Simulation summary

Q: What does HSE give for a 2D sheet of BSe?
A: The calculated largest eigenvalue gap in the neighborhood of the Fermi level is 3.867 eV and the calculated ε(lowest unoccupied) − ε(highest occupied) is 3.867 eV.

Q: What does PET-MAD-S 1.6 (machine-learned potential) give for GaAcF6 (#166)?
A: The bulk modulus is 106 GPa.

Q: What does r²SCAN give for BiNiAsO5 (#2)?
A: The maximum site-projected spin moment is 1.698 Bohr magnetons.

Task: estimate the HSE result for a substitutional I impurity at the Se site (I_Se) in NiAs-type TiSe (1 in 18).
Answer: DOS within ~0.4 eV of E_F 0.452 states/eV per atom

Task: estimate the PET-OMat-S (machine-learned potential) result for Al5Ru2Co2Pt (#12).
Answer: average volume per atom 14.4 Å3/atom

Q: What does SevenNet-l3i5 (machine-learned potential) give for Rh2ZnIn2 (P4/mbm)?
A: The G_VRH is 17.75 GPa, the Young's modulus E in the Hill approximation is 50.72 GPa, the stiffness matrix element C11 is 127.5 GPa, the stiffness matrix element C12 is 121.7 GPa, the stiffness matrix element C13 is 105.7 GPa and the stiffness matrix element C33 is 150.3 GPa.

Task: estimate the GGA-PBEsol result for a substitutional Rh impurity at the Ta site (Rh_Ta) in wolframite-type TaGaO4 (1 in 4).
Answer: substitution energy 8.78 eV

Q: What does GGA-PBEsol give for the (001) surface of ferberite (FeWO4) (P2/c) (4.9 Å film)?
A: The WF is 5.21 eV.

Q: What does r²SCAN+SOC give for a (100) slab of ZnCd4SeTe4 (#119) (9.0 Å film) (remark: doubtful: it includes the strain energy of another functional's geometry)?
A: The surface energy per unit area is 0.28 J/m².

Task: estimate the r²SCAN result for a (100) slab of zircon-type CrEuO4 (7.3 Å film).
Answer: magnetic moment 1.17 μB/atom

Q: What does r²SCAN-L give for a substitutional Zn impurity at the Si site (Zn_Si) in α-cristobalite SiO2 (1 in 8) (remark: doubtful: it includes the strain energy of another functional's geometry)?
A: The substitution energy is 8.81 eV.

Task: estimate the r²SCAN+SOC result for the (110) surface of Au6Ag2Ge (Cmmm) (13.8 Å film).
Answer: surface energy per unit area 0.91 J/m²

Q: What does r²SCAN give for a neutral B antisite on the S site (B_S) (site 1 of 3) in Ag2SbBS4 (#31) (32-atom cell, from the pure elements)?
A: The formation energy E_f is 3.50 eV.

Task: estimate the GAM result for a (010) slab of Au2Pd2Ca7 (#44) (15.2 Å film).
Answer: DOS within ~0.2 eV of E_F 0.624 states/eV per atom

Task: estimate the HSE result for rock-salt SrS (#225).
Answer: G_VRH 34.39 GPa, Young's modulus E in the Hill approximation 84.40 GPa, stiffness matrix element C11 114.9 GPa, stiffness matrix element C12 19.81 GPa, stiffness matrix element C44 27.62 GPa and ν_H 0.227

Q: What does HSE03 give for the (110) surface of Mg2ZnN2 (I4/mmm) (11.1 Å film)?
A: The ionization energy is 4.74 eV.

Q: What does r²SCAN give for a (11-20) slab of OsCrKO6 (#149) (7.6 Å film) (remark: not the ground state)?
A: The CBM depth below vacuum is 5.47 eV.

Task: estimate the r²SCAN+D3(BJ)-ATM result for a neutral O-site vacancy (V_O) (site 2 of 4) in Nb2TiZnO8 (#3) (24-atom cell, from the pure elements).
Answer: formation energy E_f 5.73 eV

Task: estimate the r²SCAN+D3(BJ) result for HfZrSe2Te2 (Pm).
Answer: DOS within ~0.4 eV of E_F 0.157 states/eV per atom

Task: estimate the r²SCAN result for a substitutional Cd impurity at the Mg site (Cd_Mg) in YLa2Mg (#12) (1 in 8).
Answer: DOS within ~0.4 eV of E_F 1.178 states/eV per atom

Q: What does HSEsol give for a (11-20) slab of Al3GaBAs5 (#160) (3.9 Å film)?
A: The ionization energy is 5.91 eV.

Q: What does mBEEF give for Hf2TiInC (P2/m)?
A: The DOS within ~0.4 eV of E_F is 0.647 states/eV per atom.

Task: estimate the GGA-PBEsol result for Zn3Pt12V (#123).
Answer: formation energy -0.39 eV per atom

Task: estimate the optPBE-vdW result for a substitutional Zn impurity at the Cu site (Zn_Cu) (6-fold site) in Cu7LaO12 (#204) (1 in 14).
Answer: DOS within ~0.4 eV of E_F 0.428 states/eV per atom